H-terminated Si(100)-(2×1) with one H per dimer atom, reaction Si-H* + ZrCl4 → Si-ZrCl3* + HCl (ligand exchange on a hydrogen-ended surface), 1.18 nm² simulation cell by RPBE//r²SCAN+rVV10 (remark: not checked against measurements) -> adsorption energy before reaction (negative if bound) 0.50 eV, reaction energy (from the separated reactants to the separated products) 1.78 eV, reaction energy (from the separated reactants to the adsorbed products, before desorption) 1.99 eV, desorption energy of the gaseous product -0.22 eV
low-cristobalite SiO<sub>2</sub>(101) carrying 4.9 single (Q³) SiOH groups per 100 Å², reaction O-SiH3* + NH2 → O-SiH2* + NH3 (hydrogen abstraction by a radical; following O-H* + SiH3(NiPr2) → O-SiH3* + HNiPr2; the grafted Si is bonded to one O of the surface), computational cell spanning 1.63 nm^2 by RPBE//r²SCAN+rVV10 (remark: not checked against measurements; no other adsorption site was searched) -> adsorption energy before reaction (negative if bound) -0.21 eV
unmodified anatase TiO<sub>2</sub>(101), ligand transfer O* + Hhfac → O-H* + hfac*, which hands hfac to a top Ti atom (originally bonded to 5 O), in-plane supercell area: 1.55 nm2 by rev-vdW-DF2//r²SCAN+rVV10 (remark: not checked against measurements) -> adsorption energy before reaction (negative if bound) -0.79 eV, reaction energy (from the separated reactants to the product) -0.86 eV, reaction energy (from the separated reactants to the product, in the surface's lowest form found) -1.14 eV
chlorine-passivated germanium (111) surface, reaction SiCl2(g) + Cl* → SiCl3* (insertion in a surface bond) at a surface Ge atom, 1.25 nm² simulation cell by RPBE//r²SCAN+rVV10 (remark: not checked against measurements) -> adsorption energy before reaction (negative if bound) 0.17 eV, reaction energy (from the separated reactants to the product) -0.37 eV